RPBE on r2SCAN geometries predicts that vacancy-mediated Zr diffusion in hafnium nitride (space group Fm-3m) (occupying the Hf lattice site, associated with a missing Hf atom) (remark: the same calculation in r2SCAN missed its lab check) has a diffusion activation energy at constant vacancy concentration of 4.44 eV.

RPBE on r2SCAN geometries predicts that vacancy-mediated Cd diffusion in titanium diboride (space group P6/mmm) (occupying the Ti lattice site, associated with a missing Ti atom) (remark: the same calculation in r2SCAN missed its lab check; may not be converged with the cell's size) has a diffusion activation energy at constant vacancy concentration of 5.11 eV.

RPBE on r2SCAN geometries predicts that vacancy-mediated Ga diffusion in tungsten carbide (space group P-6m2) (occupying the W lattice site, associated with a missing W atom) (remark: the same calculation in r2SCAN missed its lab check) has a diffusion activation energy at constant vacancy concentration of 2.53 eV.

r²SCAN predicts that vacancy-mediated Bi diffusion in molybdenum phosphide (space group P-6m2) (occupying the P lattice site, associated with a missing P atom) (remark: this method missed its lab check) has a diffusion activation energy at constant vacancy concentration of 2.44 eV.

RPBE on r2SCAN geometries predicts that vacancy-mediated Cr diffusion in Ru2Al3 (space group I4/mmm) (occupying the Ru lattice site, associated with a missing Ru atom) (remark: the same calculation in r2SCAN missed its lab check; an upper bound) has a diffusion activation energy at constant vacancy concentration of 2.84 eV.

PBEsol on r2SCAN geometries predicts that vacancy-mediated vanadium diffusion in ScAl (space group Pm-3m) (occupying the Al lattice site, associated with a missing Al atom) (remark: the same calculation in r2SCAN missed its lab check; the whole cell distorts, so it may depend on the cell's size; an upper bound) has a diffusion activation energy at constant vacancy concentration of 2.81 eV.

optB86b-vdW on r2SCAN geometries predicts that vacancy-mediated Mo diffusion in Ni2Al3 (space group P-3m1) (occupying the Ni lattice site, associated with a missing Ni atom) (remark: the same calculation in r2SCAN missed its lab check; an upper bound) has a diffusion activation energy at constant vacancy concentration of 1.51 eV.

optB86b-vdW on r2SCAN geometries gives vacancy-mediated Nb diffusion in zirconium diboride (space group P6/mmm) (occupying the Zr lattice site, associated with a missing Zr atom) (remark: the same calculation in r2SCAN missed its lab check; may not be converged with the cell's size) a diffusion activation energy at constant vacancy concentration of 6.31 eV.